{"formula": "amorphous SiO2 with a surface OH density of 4.1 nm⁻²", "case": "band of the antisymmetric C-H stretch of CH3 bonded to N (the higher in wavenumber of 2 such; one mode per cell) at the reacting site before the step O-H* + O-SiMe2(NMe2)* → (O)2SiMe2* + HNMe2 (earlier: SiMe2(NMe2)2 binds at O-H and loses NMe2 as HNMe2), 1.5 nm² cell", "xc": "rev-vdW-DF2", "remark": "one small patch, and a learned potential made the glass", "average bond length for the stretching mode [Å]": 1.098}
{"formula": "H–Si(100)(2×1) with one Si–H bond per dimer atom", "case": "band of the antisymmetric C-H stretch of CH3 bonded to O (the higher in wavenumber of 2 such; 2 modes per cell) at the reacting site after the step Si-H* + Si(nPr)(OMe)3 → Si-Si(nPr)(OMe)2* + MeOH, 1.2 nm² cell", "xc": "r2SCAN+rVV10", "remark": "the product may have lower forms", "average bond length for the stretching mode [Å]": 1.092, "Cartesian interatomic force constant along the bond [eV/Å²]": 30.0}